Relaxed structures from a DFT study of interstitial O near the interface of amorphous HfO2 on amorphous InGa3Zn2O8

They can include metastable forms and reference structures, such as a clean host or a free molecule. Learned potentials proposed many of the starting structures, and made any amorphous part.

A periodic cell (Ga30Hf40In10O161Zn20, charge +1, net moment 1 μB), relaxed in r2SCAN:
261
Lattice="11 0 0 0 11 0 0 0 25.96" pbc="T T T"
Ga 0.82 4.84 0.144
O 0.582 1.293 0.352
Ga 1.776 9.334 0.532
O 4.487 5.726 0.69
O 4.278 10.956 0.666
O 10.227 5.816 0.932
O 0.441 8.079 0.851
O 3.415 8.433 0.893
Zn 4.754 1.852 0.986
In 9.699 2.418 1.081
O 7.655 9.943 1.31
O 1.785 5.514 1.617
Zn 7.257 0.818 1.726
O 7.142 5.806 1.677
Zn 7.024 7.94 1.762
In 9.755 9.756 1.786
O 1.03 10.342 1.925
Zn 5.682 4.525 1.99
Ga 1.363 1.249 2.101
O 6.207 2.586 2.146
Ga 4.491 9.745 2.1
O 3.118 1.992 2.159
O 0.535 2.986 2.332
Ga 0.46 6.743 2.261
O 8.94 7.733 2.327
O 9.314 0.812 2.44
In 3.441 6.766 2.385
Zn 2.546 3.825 2.546
Ga 8.832 5.592 2.518
O 8.903 3.691 2.631
O 5.224 8.038 2.862
O 5.728 0.031 3.019
O 1.676 7.803 3.155
O 4.204 4.873 3.255
O 3.314 10.104 3.479
Zn 7.489 2.842 3.649
O 10.512 5.782 3.551
Zn 3.951 0.965 3.704
Ga 1.469 9.614 3.709
Ga 0.063 4.023 3.818
O 10.284 9.561 3.931
O 1.137 0.703 4.047
O 8.072 6.026 4.292
In 10.03 0.721 4.446
O 1.824 4.304 4.385
In 9.006 7.909 4.472
Ga 6.689 10.615 4.508
Ga 5.437 7.781 4.73
O 3.491 6.903 4.822
O 7.053 8.843 4.752
O 7.968 0.96 4.923
Ga 3.389 5.037 4.943
O 10.319 2.875 5.053
O 6.562 3.524 5.165
O 3.577 1.876 5.306
Ga 7.195 5.163 5.608
O 1.617 9.305 5.595
O 5.793 6.318 5.803
O 5.852 0.242 6.033
In 1.796 1.095 6.042
Zn 5.012 2.765 6.147
Ga 2.772 8.016 6.094
O 10.67 0.169 6.432
O 9.773 7.774 6.408
O 4.568 8.658 6.378
O 3.843 4.446 6.681
Zn 10.977 9.24 6.651
Ga 7.464 1.129 6.785
Ga 10.437 3.273 6.82
O 2.51 3.952 7.14
Ga 4.722 10.351 7.141
O 10.73 4.99 7.328
O 8.046 5.175 7.292
O 3.016 10.985 7.427
O 8.986 2.3 7.515
Ga 9.448 6.395 7.549
Zn 5.541 7.171 7.485
O 0.682 2.116 7.64
O 6.261 2.341 7.609
O 2.133 7.303 7.669
O 8.305 10.798 7.843
Zn 1.491 5.468 7.871
Ga 10.024 0.692 8.161
O 7.219 7.698 8.3
O 0.414 9.805 8.612
In 7.698 3.605 8.699
O 5.713 10.464 8.69
Zn 1.953 2.684 8.925
Ga 7.461 9.449 8.866
Ga 2.205 10.286 8.932
O 4.572 6.52 9.052
Zn 5.504 1.502 9.223
O 10.169 6.904 9.195
O 3.929 2.83 9.259
Ga 2.813 7.337 9.471
Ga 4.268 4.648 9.628
O 3.495 9.107 9.559
O 2.398 5.464 9.735
O 6.188 4.628 9.919
Ga 10.711 8.649 9.93
O 2.032 0.699 10.037
O 9.945 1.054 10.023
O 7.191 2.022 10.08
O 8.987 9.349 10.115
In 6.464 6.765 10.193
O 8.947 4.152 10.405
O 1.319 7.884 10.595
O 6.499 8.935 10.563
Ga 4.891 9.898 10.615
Ga 9.618 5.875 10.655
O 1.366 3.117 10.761
O 4.892 0.727 10.878
Ga 8.358 0.948 11.009
Zn 0.491 0.431 11.114
In 3.282 1.992 11.264
O 8.257 6.893 11.268
Zn 7.221 3.54 11.537
O 3.777 4.199 11.53
Ga 1.887 4.815 11.515
O 10.998 5.268 11.699
Ga 8.071 8.852 11.715
O 5.184 6.813 11.892
O 0.07 9.639 11.893
In 10.286 3.154 11.973
O 7.825 10.708 12.251
O 4.547 9.485 12.389
O 8.351 2.157 12.475
Ga 1.115 8.095 12.493
Ga 4.877 5.204 12.6
O 0.044 1.357 12.79
O 2.129 6.38 12.82
O 2.897 0.996 13.022
O 6.32 4.194 13.043
Zn 5.739 8.189 13.19
O 1.463 3.797 13.289
O 10.594 7.403 13.395
O 7.63 8.301 13.406
Zn 10.384 10.483 13.477
Zn 3.446 10.238 13.684
O 9.826 4.134 13.844
Hf 0.271 5.541 13.881
O 2.112 8.666 14.049
Hf 7.435 0.846 14.104
Hf 1.586 2.009 14.115
O 4.303 5.286 14.382
Zn 8.958 7.485 14.568
O 5.739 2.056 14.707
Hf 3.176 6.974 14.717
O 8.942 10.713 14.759
O 4.921 8.008 14.934
Hf 5.737 4.037 15.076
O 0.56 10.851 15.051
O 8.476 2.165 15.341
O 6.135 10.641 15.257
O 1.667 5.705 15.374
O 3.052 2.49 15.514
O 7.331 5.086 15.611
O 10.067 5.978 15.601
O 3.311 10.59 15.573
O 0.419 2.245 15.756
Hf 9.139 4.116 15.819
Hf 9.963 0.886 16.118
Hf 4.604 1.02 16.115
O 7.95 7.914 16.16
Hf 1.545 9.498 16.18
Hf 6.168 8.894 16.438
O 2.703 7.719 16.597
O 10.985 8.128 16.693
O 5.398 3.963 17.047
O 10.955 4.152 17.063
Hf 0.683 6.231 17.096
Hf 1.835 3.022 17.169
O 5.47 7.197 17.522
O 10.153 10.405 17.493
O 5.942 1.221 17.61
O 8.437 4.287 17.728
Hf 9.135 8.522 17.744
Hf 6.848 5.645 17.814
O 3.492 1.89 17.896
O 9.514 1.852 17.885
O 4.949 9.719 17.945
O 7.501 9.738 17.89
O 2.132 10.116 17.916
O 2.184 4.859 18.015
Hf 3.68 8.094 18.439
O 1.039 1.807 18.563
O 8.232 6.873 18.68
Hf 5.271 2.856 18.81
Hf 10.05 3.665 18.908
O 10.741 5.787 18.91
O 1.645 7.528 18.976
Hf 6.399 10.954 19.223
Hf 10.057 0.43 19.258
Hf 2.667 0.523 19.326
O 6.071 4.783 19.428
O 10.13 8.466 19.542
O 3.833 6.475 19.674
O 6.912 2.105 19.791
Hf 1.772 5.64 19.928
O 4.623 0.946 19.994
O 3.241 9.434 20.093
O 8.35 10.819 20.124
O 0.759 10.815 20.192
O 0.723 3.916 20.322
O 8.848 4.544 20.272
O 4.171 3.454 20.428
Hf 9.452 6.519 20.449
O 9.846 2.099 20.455
Hf 0.961 8.794 20.511
O 6.124 9.757 20.924
O 2.357 1.617 21.133
Hf 4.731 5.331 21.179
Hf 7.601 3.265 21.279
O 0.397 6.807 21.264
O 8.04 7.7 21.313
Hf 0.548 2.292 21.521
O 2.649 5.604 21.746
Hf 8.082 9.643 21.81
Hf 4.356 9.056 21.858
O 10.25 9.474 21.936
Hf 4.2 2.017 21.999
O 6.626 4.907 21.981
O 5.277 7.189 22.009
O 2.263 8.451 22.147
O 6.213 2.144 22.498
O 9.123 5.732 22.482
O 4.213 10.97 22.521
O 8.691 2.795 22.921
O 4.225 3.97 22.895
Hf 7.216 6.688 22.935
O 0.467 3.47 23.12
Hf 1.608 6.774 23.069
O 0.414 0.927 23.213
O 7.144 8.726 23.471
O 8.644 10.766 23.494
Hf 10.639 10.153 23.741
Hf 9.644 4.354 23.839
O 3.154 1.715 24.027
O 0.313 8.207 23.98
O 4.244 8.923 24.001
Hf 7.081 2.201 24.401
O 5.763 5.956 24.436
O 3.064 6.344 24.4
O 0.274 5.785 24.49
Hf 3.905 10.86 24.555
O 6.045 0.316 24.686
Hf 1.245 2.157 24.658
O 8.415 6.642 24.734
Hf 4.106 4.466 24.782
O 1.904 10.288 24.946
O 8.008 3.941 25.026
Hf 7.46 9.947 25.139
Hf 4.607 7.445 25.316
O 5.403 3.003 25.42
Hf 10.152 7.345 25.381
O 10.637 3.475 25.509
O 2.297 3.803 25.479
O 9.562 9.408 25.497
Zn 7.176 5.492 25.769
O 8.174 1.293 25.893
O 6.246 8.378 25.955

A periodic cell (Ga30Hf40In10O161Zn20, charge +1, net moment 1 μB), relaxed in r2SCAN:
261
Lattice="11 0 0 0 11 0 0 0 25.96" pbc="T T T"
O 6.239 8.394 0.009
Ga 0.87 4.841 0.151
O 0.621 1.333 0.379
Ga 1.799 9.349 0.508
O 4.506 5.734 0.745
O 4.248 10.987 0.678
O 0.487 8.079 0.841
O 10.271 5.814 0.934
O 3.425 8.443 0.909
Zn 4.77 1.881 0.961
In 9.739 2.438 1.074
O 7.675 9.956 1.298
Zn 7.27 0.838 1.682
O 1.825 5.505 1.653
O 7.178 5.821 1.682
Zn 7.07 7.936 1.747
In 9.781 9.78 1.748
O 1.08 10.365 1.907
Ga 1.395 1.279 2.113
Zn 5.69 4.571 2.057
Ga 4.497 9.73 2.071
O 3.153 2.03 2.212
O 6.19 2.608 2.159
Ga 0.494 6.752 2.256
O 9.009 7.759 2.277
O 9.337 0.828 2.42
O 0.606 3.01 2.408
In 3.465 6.764 2.433
Ga 8.898 5.588 2.488
O 8.918 3.696 2.574
Zn 2.606 3.869 2.672
O 5.238 8.06 2.853
O 5.745 0.038 2.976
O 1.693 7.813 3.18
O 4.229 4.914 3.392
O 10.585 5.763 3.547
O 3.345 10.101 3.51
Zn 4.006 0.926 3.6
Zn 7.538 2.837 3.604
Ga 1.462 9.62 3.681
Ga 0.155 4.042 3.906
O 10.334 9.587 3.885
O 1.166 0.677 4.061
O 8.166 6.093 4.221
In 10.025 0.753 4.415
In 9.056 7.965 4.434
Ga 6.708 10.656 4.476
O 1.904 4.32 4.564
Ga 5.457 7.872 4.71
O 7.099 8.9 4.708
O 7.973 0.989 4.904
O 3.492 6.972 4.886
O 10.332 2.87 5.06
O 6.725 3.609 5.117
O 3.982 2.138 5.179
Ga 3.453 5.135 5.159
Ga 7.317 5.251 5.545
O 1.605 9.376 5.631
O 5.931 6.433 5.723
O 2.861 2.346 5.877
O 5.82 0.277 5.973
In 1.566 0.632 6.144
Ga 2.788 8.077 6.163
Zn 5.266 3.236 6.303
O 10.533 0.06 6.429
O 9.743 7.772 6.401
O 4.602 8.695 6.37
Ga 7.461 1.12 6.773
Ga 10.457 3.278 6.839
Zn 10.968 9.142 6.782
O 4.071 4.646 6.856
Ga 4.79 10.362 7.16
O 10.659 4.978 7.335
O 7.997 5.195 7.285
Zn 5.658 7.205 7.427
O 8.982 2.299 7.508
O 3.059 10.949 7.459
O 0.646 2.019 7.628
O 6.298 2.321 7.608
Ga 9.046 6.674 7.685
O 2.036 7.462 7.723
O 8.296 10.798 7.847
Ga 9.975 0.714 8.182
O 7.411 7.678 8.225
Zn 0.942 5.879 8.293
In 7.701 3.608 8.702
O 0.443 9.826 8.655
O 5.787 10.42 8.663
Ga 4.173 4.689 8.844
O 4.558 6.674 8.906
Ga 7.465 9.448 8.885
Zn 1.792 2.563 9.017
Ga 2.247 10.296 9.009
O 3.738 2.873 9.113
Zn 5.46 1.547 9.208
O 10.221 6.891 9.181
Ga 2.865 7.388 9.479
O 6.005 4.636 9.566
O 2.395 5.477 9.613
O 3.513 9.149 9.651
O 9.909 1.018 10.042
Ga 10.742 8.719 10.037
O 1.997 0.733 10.06
O 7.174 2.062 10.107
O 8.974 9.315 10.136
In 6.323 6.645 10.223
O 8.878 4.157 10.445
O 6.457 8.833 10.499
O 1.34 7.844 10.6
Ga 9.58 5.865 10.672
Ga 4.915 9.906 10.729
O 4.848 0.731 10.812
O 1.166 3.134 10.756
Ga 8.313 0.93 11.015
Zn 0.472 0.464 11.155
O 8.171 6.854 11.165
In 3.316 2.008 11.257
Ga 1.861 4.791 11.437
Zn 7.236 3.464 11.579
O 3.588 4.047 11.647
O 10.994 5.321 11.681
Ga 7.986 8.797 11.703
O 5.076 6.712 11.889
O 0.099 9.612 11.864
In 10.284 3.142 12.015
O 7.709 10.671 12.209
O 4.589 9.413 12.445
O 8.359 2.096 12.509
Ga 4.743 5.084 12.545
Ga 1.15 8.045 12.506
O 10.985 1.3 12.833
O 2.126 6.329 12.818
O 2.834 0.947 12.973
O 6.257 4.16 12.98
Zn 5.726 8.064 13.228
O 1.321 3.733 13.315
O 10.602 7.408 13.4
O 7.63 8.221 13.388
Zn 10.38 10.41 13.478
Zn 3.475 10.224 13.667
O 9.732 4.187 13.811
Hf 0.26 5.524 13.873
Hf 7.415 0.801 14.091
Hf 1.561 1.95 14.115
O 2.123 8.628 14.06
O 4.3 5.24 14.383
Zn 8.937 7.434 14.561
O 5.728 2.03 14.695
Hf 3.187 6.93 14.72
O 8.928 10.674 14.736
Hf 5.753 4.02 15.047
O 4.927 7.941 14.987
O 0.547 10.812 15.054
O 8.461 2.135 15.337
O 6.126 10.616 15.272
O 1.665 5.674 15.368
O 3.027 2.448 15.507
O 7.344 5.064 15.593
O 10.075 5.954 15.61
O 3.308 10.572 15.561
O 0.386 2.217 15.76
Hf 9.146 4.081 15.813
Hf 9.942 0.854 16.106
Hf 4.603 0.997 16.11
O 7.946 7.875 16.171
Hf 1.563 9.468 16.165
Hf 6.169 8.868 16.439
O 2.699 7.678 16.606
O 10.991 8.112 16.7
O 5.41 3.95 17.026
O 10.963 4.133 17.065
Hf 0.691 6.215 17.086
Hf 1.829 3 17.159
O 10.132 10.386 17.496
O 5.948 1.211 17.605
O 5.478 7.188 17.56
O 8.444 4.277 17.724
Hf 9.138 8.499 17.742
Hf 6.857 5.636 17.8
O 9.517 1.838 17.879
O 3.496 1.877 17.893
O 4.946 9.714 17.94
O 7.502 9.712 17.895
O 2.139 10.091 17.911
O 2.191 4.834 18.017
Hf 3.687 8.082 18.438
O 1.043 1.788 18.567
O 8.241 6.853 18.69
Hf 5.278 2.848 18.793
Hf 10.055 3.653 18.903
O 10.754 5.772 18.913
O 1.655 7.515 18.987
Hf 10.063 0.42 19.25
Hf 6.403 10.94 19.209
Hf 2.675 0.503 19.316
O 6.081 4.772 19.418
O 10.136 8.446 19.545
O 3.838 6.46 19.677
O 6.917 2.099 19.786
Hf 1.782 5.623 19.924
O 4.63 0.934 19.992
O 3.253 9.422 20.097
O 8.353 10.811 20.12
O 0.766 10.801 20.19
O 0.732 3.901 20.326
O 8.863 4.535 20.281
O 4.183 3.444 20.422
Hf 9.463 6.511 20.448
O 9.851 2.087 20.452
Hf 0.969 8.78 20.506
O 6.129 9.739 20.915
O 2.37 1.595 21.133
Hf 4.745 5.322 21.167
Hf 7.611 3.254 21.269
O 0.406 6.795 21.273
O 8.048 7.687 21.323
Hf 0.562 2.274 21.508
O 2.661 5.592 21.748
Hf 8.082 9.633 21.799
Hf 4.367 9.041 21.859
O 10.251 9.465 21.929
Hf 4.218 2.003 21.98
O 6.64 4.9 21.98
O 5.284 7.175 22.019
O 2.275 8.443 22.15
O 6.23 2.132 22.499
O 9.134 5.731 22.506
O 4.24 10.958 22.523
O 8.711 2.782 22.913
O 4.242 3.959 22.89
Hf 7.225 6.68 22.944
O 0.498 3.457 23.114
Hf 1.625 6.766 23.064
O 0.417 0.926 23.218
O 7.129 8.725 23.465
O 8.646 10.756 23.488
Hf 10.646 10.147 23.726
Hf 9.682 4.336 23.822
O 3.177 1.712 24.02
O 0.327 8.205 23.977
O 4.244 8.914 24.017
Hf 7.111 2.205 24.39
O 3.078 6.334 24.416
O 0.296 5.783 24.497
O 5.771 5.948 24.461
Hf 3.927 10.859 24.548
O 6.061 0.316 24.713
Hf 1.274 2.152 24.651
Hf 4.133 4.462 24.765
O 8.412 6.693 24.76
O 1.911 10.312 24.931
O 8.034 3.955 25.002
Hf 7.471 9.933 25.126
Hf 4.611 7.437 25.336
O 5.431 3.007 25.408
Hf 10.174 7.344 25.384
O 10.674 3.486 25.508
O 2.33 3.797 25.479
O 9.588 9.421 25.493
Zn 7.203 5.486 25.778
O 8.206 1.319 25.89

A periodic cell (Ga30Hf40In10O161Zn20, charge +2), relaxed in r2SCAN:
261
Lattice="11 0 0 0 11 0 0 0 25.96" pbc="T T T"
O 6.284 8.386 0.007
Ga 0.862 4.83 0.179
O 0.625 1.324 0.386
Ga 1.804 9.352 0.543
O 4.522 5.726 0.724
O 4.292 10.984 0.661
O 0.441 8.123 0.871
O 3.442 8.448 0.886
Zn 4.766 1.886 0.97
O 10.274 5.834 0.951
In 9.739 2.424 1.093
O 7.677 9.948 1.314
Zn 7.274 0.836 1.71
O 1.834 5.503 1.656
O 7.179 5.848 1.69
Zn 7.08 7.949 1.75
In 9.809 9.776 1.799
O 1.092 10.376 1.947
Zn 5.706 4.561 2.044
Ga 1.421 1.293 2.124
O 6.224 2.609 2.139
Ga 4.509 9.766 2.08
O 3.172 2.031 2.18
Ga 0.526 6.766 2.26
O 8.969 7.767 2.329
O 9.341 0.822 2.441
O 0.594 3.032 2.381
In 3.487 6.755 2.425
Ga 8.896 5.599 2.518
O 8.883 3.709 2.553
Zn 2.633 3.844 2.684
O 5.248 8.071 2.829
O 5.798 0.062 2.98
O 1.753 7.841 3.117
O 4.254 4.896 3.361
O 3.39 10.156 3.501
Zn 7.531 2.87 3.638
O 10.592 5.809 3.554
Zn 4.075 1.02 3.698
Ga 1.546 9.644 3.706
Ga 0.174 4.078 3.878
O 10.297 9.613 3.948
O 1.197 0.754 4.066
O 8.173 6.015 4.284
In 10.113 0.771 4.464
In 9.045 7.933 4.484
Ga 6.751 10.639 4.476
O 1.909 4.277 4.558
Ga 5.444 7.854 4.684
O 7.092 8.873 4.706
O 8.052 0.957 4.906
O 3.499 6.908 4.867
O 10.241 2.963 5.008
Ga 3.485 5.056 5.135
O 6.592 3.508 5.156
O 3.699 1.974 5.269
Ga 7.208 5.162 5.55
O 1.587 9.252 5.541
O 5.905 6.423 5.716
O 5.903 0.271 5.993
In 1.922 1.238 6.015
Ga 2.782 8.04 6.116
Zn 5.033 2.854 6.293
O 4.604 8.694 6.319
O 9.736 7.893 6.448
O 10.831 0.314 6.536
Ga 7.554 1.125 6.723
Zn 0.018 9.307 6.651
Ga 10.443 3.402 6.767
O 4.075 4.567 6.832
Ga 4.746 10.383 7.076
O 1.063 2.665 7.296
O 10.551 5.136 7.316
O 7.959 5.186 7.265
O 2.972 10.838 7.285
Zn 5.713 7.295 7.379
O 6.439 2.316 7.59
O 9.131 2.3 7.573
Ga 9.139 6.606 7.612
O 2.052 7.476 7.717
O 8.328 10.748 7.785
Ga 9.963 0.582 8.203
Zn 0.95 5.925 8.247
O 7.431 7.641 8.243
O 4.002 2.088 8.292
O 5.772 10.391 8.611
In 7.728 3.633 8.681
Ga 4.192 4.879 8.691
O 0.375 9.841 8.661
O 4.564 6.789 8.867
Ga 7.476 9.412 8.852
Ga 2.188 10.369 8.873
Zn 5.675 1.396 9.141
Zn 1.372 2.632 9.087
O 3.488 3.078 9.145
O 10.207 6.906 9.213
O 5.945 4.642 9.495
Ga 2.846 7.463 9.461
O 2.406 5.52 9.587
O 3.428 9.246 9.653
O 1.917 0.822 9.939
O 9.962 1.018 10.032
Ga 10.717 8.689 10.008
O 7.22 2.022 10.105
O 8.954 9.353 10.133
In 6.334 6.649 10.177
O 8.84 4.174 10.446
O 6.439 8.848 10.477
O 1.331 7.838 10.605
O 4.824 0.78 10.718
Ga 9.562 5.877 10.686
Ga 4.892 9.919 10.659
O 1.134 3.161 10.836
Ga 8.385 0.908 11.033
Zn 0.506 0.391 11.17
In 3.239 1.998 11.244
O 8.149 6.868 11.184
Ga 1.859 4.871 11.401
Zn 7.267 3.465 11.589
O 3.545 4.03 11.64
O 10.979 5.322 11.689
Ga 7.965 8.811 11.688
O 5.066 6.713 11.851
O 0.063 9.585 11.866
In 10.294 3.14 12.094
O 7.713 10.678 12.217
O 4.652 9.497 12.419
O 8.376 2.099 12.499
Ga 4.728 5.076 12.511
Ga 1.126 8.035 12.499
O 10.97 1.256 12.819
O 2.111 6.305 12.807
O 2.786 0.888 12.912
O 6.226 4.134 12.95
Zn 5.708 8.061 13.186
O 1.253 3.674 13.38
O 10.593 7.399 13.419
O 7.611 8.239 13.384
Zn 10.354 10.385 13.489
Zn 3.47 10.198 13.658
O 9.674 4.224 13.812
Hf 0.251 5.507 13.889
O 2.135 8.617 14.022
Hf 7.397 0.787 14.107
Hf 1.544 1.878 14.144
O 4.296 5.246 14.352
Zn 8.931 7.435 14.562
O 5.715 2.023 14.695
Hf 3.182 6.927 14.717
O 8.912 10.658 14.752
O 4.924 7.953 14.946
Hf 5.735 4.017 15.042
O 0.545 10.815 15.044
O 8.449 2.127 15.332
O 6.116 10.613 15.269
O 1.662 5.679 15.371
O 3.013 2.422 15.498
O 3.292 10.575 15.537
O 7.326 5.059 15.584
O 10.069 5.948 15.621
O 0.364 2.205 15.77
Hf 9.128 4.075 15.823
Hf 9.924 0.847 16.119
Hf 4.593 0.993 16.12
O 7.943 7.873 16.163
Hf 1.551 9.467 16.176
Hf 6.163 8.865 16.436
O 2.703 7.695 16.592
O 10.986 8.11 16.697
O 5.387 3.939 17.012
O 10.953 4.128 17.064
Hf 0.68 6.209 17.092
Hf 1.817 2.996 17.159
O 5.461 7.187 17.536
O 10.138 10.382 17.502
O 5.943 1.21 17.607
O 8.428 4.274 17.721
Hf 9.133 8.497 17.748
Hf 6.848 5.638 17.795
O 9.5 1.835 17.883
O 3.486 1.876 17.891
O 4.937 9.718 17.923
O 7.493 9.709 17.889
O 2.136 10.101 17.903
O 2.181 4.83 18.015
Hf 3.677 8.087 18.436
O 1.029 1.791 18.566
O 8.229 6.852 18.683
Hf 5.269 2.848 18.796
Hf 10.049 3.649 18.908
O 10.745 5.767 18.911
O 1.65 7.51 18.979
Hf 6.402 10.945 19.216
Hf 10.066 0.422 19.256
Hf 2.666 0.508 19.327
O 6.058 4.779 19.403
O 10.133 8.439 19.545
O 3.834 6.465 19.676
O 6.909 2.096 19.792
Hf 1.777 5.617 19.925
O 4.622 0.933 19.991
O 3.247 9.421 20.09
O 8.356 10.805 20.115
O 0.766 10.793 20.187
O 0.72 3.903 20.328
O 8.845 4.53 20.265
O 4.176 3.443 20.423
Hf 9.46 6.501 20.45
O 9.841 2.087 20.463
Hf 0.965 8.774 20.514
O 6.133 9.744 20.922
O 2.354 1.608 21.132
Hf 4.749 5.32 21.169
Hf 7.621 3.242 21.281
O 0.409 6.789 21.272
O 8.049 7.684 21.315
Hf 0.547 2.286 21.532
O 2.667 5.592 21.746
Hf 8.093 9.628 21.798
Hf 4.367 9.042 21.857
O 10.261 9.459 21.936
Hf 4.204 2.004 21.988
O 6.643 4.893 21.971
O 5.292 7.175 22.014
O 2.278 8.436 22.151
O 6.22 2.139 22.501
O 9.137 5.714 22.481
O 4.22 10.959 22.515
O 8.702 2.792 22.937
O 4.242 3.968 22.891
Hf 7.231 6.669 22.937
O 0.478 3.468 23.129
Hf 1.623 6.762 23.075
O 0.419 0.927 23.228
O 7.172 8.71 23.479
O 8.654 10.765 23.481
Hf 10.654 10.145 23.737
Hf 9.661 4.358 23.859
O 3.169 1.714 24.016
O 0.336 8.202 23.986
O 4.274 8.918 24.009
Hf 7.096 2.192 24.393
O 3.094 6.349 24.41
O 0.304 5.783 24.514
O 5.788 5.954 24.455
Hf 3.919 10.859 24.548
O 6.062 0.31 24.677
Hf 1.268 2.159 24.664
O 8.451 6.609 24.739
Hf 4.13 4.467 24.777
O 8.029 3.921 25.049
O 1.916 10.3 24.951
Hf 7.486 9.95 25.118
Hf 4.624 7.447 25.331
O 5.423 3.001 25.4
Hf 10.177 7.344 25.391
O 10.665 3.482 25.525
O 2.326 3.806 25.472
O 9.576 9.414 25.494
Zn 7.197 5.472 25.788
O 8.182 1.265 25.905
